Calculated properties

missing O atom near the interface of a SiO2 film on Si(111), 2.5 Å from interface 2 in a-SiO2, coordinated by 2 Si
functional: r2SCAN
remark: one site in one model; one charge is only metastable; the same calculation in HSE06 missed its lab check
ε(+2/0) − E_VBM, Si: -1.13 eV

amorphous 3:1:2 indium-gallium-zinc oxide, Zn atom (neighbours O at 1.83, 1.89 and 2.00 Å; H at 1.69 Å; nearest metal Zn at 2.65 Å; 1.69 Å from the defect) at an O vacancy holding two H (charge +1; as two H on metals; the missing O was bonded to 2 In, 1 Ga and 1 Zn; nearest metals In at 2.1 Å, In at 2.1 Å, Ga at 2.3 Å, Zn at 2.8 Å and Ga at 3.3 Å)
functional: LAK on r2SCAN geometries
remark: a learned potential made the glass; the isotropic part lacks core polarization; this form is never the stable one in HSE06
isotropic HFCC of ⁶⁷Zn: -68.2 MHz
smallest-magnitude principal component of the zinc-67 hyperfine interaction: -48.4 MHz
⁶⁷Zn hyperfine principal value (intermediate in magnitude): -65.2 MHz
⁶⁷Zn hyperfine principal value (largest in magnitude): -91.0 MHz

HfZrO4 (space group Cmmm), In on Hf's site
functional: r2SCAN
d_min(In–O), q = 0: 2.13 Å
displacement of In from the lattice site in charge state 0: 0.08 Å
d_min(In–O), q = -1: 2.13 Å
displacement of In from the lattice site in charge state -1: 0.00 Å

Ni at the (10-11)[1-210] symmetric tilt grain boundary in hcp Ru, replacing Ru, 2.53 solute atoms per nm²
functional: PBEsol + Landauer transport
remark: the same calculation in r2SCAN missed its lab check on pure metals' clean boundaries; may not be converged
ΔRA relative to the clean boundary: 0.098 fΩ m²
RA: 0.381 fΩ m²
mean reflection coefficient for electrons: 38.1 %
Landauer conductance per unit area: 0.9998 ×10¹⁵ S/m²

amorphous Si3N4 surface with 4.3 NH2 nm⁻² and 4.3 NH nm⁻², MoCl5 adsorbed on a full inhibitor layer of CF3C2H4SH (bound by CF3C2H4SH + NH2* → C3H4SF3* + NH3; 3.4 per nm²), less one molecule per cell,, 1.16 nm² supercell, gas pressure 10 Pa
functional: transition-state theory on HSE06-D3(BJ)//r2SCAN+rVV10
remark: not checked against measurements; one patch of a glass that a learned potential made; the reference layer relaxed to a lower form; the slab has a lower form; with estimated vibrations
base-10 logarithm of the equilibrium fractional coverage of the intact adsorbate at 400 °C, without reactions: -6.1

reactant complex (RC) of Ru(C6H6) + C6H5OH → RuH(OC6H5)(C6H6) (gas phase), triplet; second reactant: a molecular model of a phenolic hydroxyl; surface modeled: an oxidised carbon mask, or a resist
functional: PW6B95-D3(BJ)//ωB97X-D3(BJ) (ωB97X-V for some structures)
remark: not checked against measurements
enthalpy relative to the separated reactants at 298 K: -108.1 kJ/mol

fluorine adatom on silicon (111) whose top-layer atoms each carry one hydrogen atom, coverage of 0.87 nm⁻²
functional: RPBE-D3//r2SCAN+rVV10
remark: not checked against measurements; a bond of the surface opens
E_ads (negative for stable adsorption): -3.20 eV
adsorption energy relative to ½ F2: -2.22 eV

amorphous In-Ga oxide (In:Ga = 1:1), O atom (bonded to 1 In and 2 Ga at 1.81 to 2.16 Å), defect-free, quenched sample 3
functional: r2SCAN
remark: such values missed their lab check; a learned potential made the glass
¹⁷O C_Q: 4.20 MHz
quadrupolar asymmetry: 0.88

half-Heusler MgPdSb (space group F-43m)
functional: r2SCAN + spin-orbit coupling + Boltzmann transport
remark: the same calculation in r2SCAN missed its lab check
ρph(295 K): 10.9 micro-ohm cm
ρph(373 K): 13.9 micro-ohm cm
ρph(673 K): 25.2 micro-ohm cm

WN (space group Pm-3m), Ru migration by the interstitial mechanism
functional: r2SCAN
remark: not checked against measurements; a lower path may be missing
migration barrier in all three dimensions: 5.01 eV
formation energy of the highest transition state for Ru migration, referenced to bulk Ru: 6.71 eV

amorphous Al2O3 surface at a coverage of 7.2 F atoms per nm², F atom (in F6Mo; bonded to Mo, and to Al of the surface; one of 4 alike) of reacted MoF6 (turned into F6MoO (with O from the slab, on Al)), surface coverage 0.90 nm⁻²
functional: PBEsol ΔSCF on r2SCAN+rVV10 geometries
remark: its lab check passed, but had no case like this; one small patch, and a learned potential made the glass; the surface is metastable, as it has a lower form; other products may be lower
BE(F 1s) relative to E_vac of the surface prior to adsorption (single-line experimental calibration): 692.51 eV

amorphous In-Ga-Zn oxide (In:Ga:Zn = 1:3:6), O atom (bonded to 4 Zn; 3.39 Å from the defect) at interstitial H (charge -1; as H on metal; nearest metals Zn at 1.7 Å, Zn at 1.7 Å, Zn at 2.9 Å, Ga at 3.0 Å and Zn at 3.3 Å)
functional: r2SCAN
remark: not checked against measurements; a learned potential made the glass; usually not the lowest form at this charge; includes a lasting rearrangement of the glass; without the cell's charged background, about 0.2 eV higher per unit of positive charge; with the core hole its sign may differ
initial-state contribution to the O 1s binding energy shift from the average over O atoms in the defect-free film: 0.07 eV
ΔEB(O 1s, initial state) with respect to the same site in the defect-free cell: 0.12 eV

AlN, interstitial Ni, defect charge q = 0, orientation-averaged
functional: HSE06 (partly with r2SCAN force constants) + T-matrix and Boltzmann transport
remark: the same calculation in r2SCAN missed its lab check
phonon thermal conductivity at room temperature and a defect density of 1 × 10¹⁷ cm⁻³: 339 W m-1 K-1
κ_lat(300 K) at a defect concentration of 1×10¹⁸ cm⁻³: 330 W m-1 K-1
phononic thermal conductivity at room temperature with 1 × 10¹⁹ defects per cubic centimetre: 279 W m-1 K-1
phonon thermal conductivity at room temperature and a defect density of 1 × 10²⁰ cm⁻³: 153 W m-1 K-1
lattice thermal conductivity (LTC) with 1 × 10^21 defects/cm^3 at room temperature: 51.7 W m-1 K-1

Ge, substitutional P, at the measured lattice, charge +1, Td symmetry, local vibrational mode: the only one, 3-fold degenerate
functional: PBEsol
vibrational wavenumber in the harmonic approximation using a cell with 64 sites and a single k point: 329 1/cm

reaction [Cr(H2O)6]³⁺ + C5H7O2⁻ ⇌ [Cr(C5H7O2)(H2O)4]²⁺ + 2 H2O in aqueous solution, ligand, in any protonation state: acetylacetonate
functional: ωB97M-V/C-PCM//B3LYP-D4 with no outer waters
remark: the same calculation in ωB97M-V/SMD missed its lab check
log K for binding at 25 °C: 37.1

amorphous In-Ga-Zn oxide (In:Ga:Zn = 1:1:2), In atom (neighbours O at 2.10, 2.11, 2.14 and 2.18 Å; nearest metal Zn at 2.81 Å; 2.06 Å from the defect) with the most spin in its sphere at an O vacancy (charge +1; the missing O was bonded to 3 In and 1 Zn; nearest metals Zn at 1.9 Å, In at 2.1 Å, In at 2.4 Å, In at 2.7 Å and Zn at 3.6 Å)
functional: HSE06 on r2SCAN geometries
remark: not checked against measurements; a learned potential made the glass; it may ionize in a larger cell; this method's Ga and In couplings were 30 to 70% too small in two measured radicals; the isotropic part lacks core polarization; this form is never the stable one in HSE06
A_iso(¹¹⁵In): 3965 MHz
smallest-magnitude principal value of the ¹¹⁵In hyperfine tensor: 3892 MHz
intermediate-magnitude principal value of the ¹¹⁵In hyperfine tensor: 3897 MHz
¹¹⁵In hyperfine coupling tensor principal component (largest in magnitude): 4107 MHz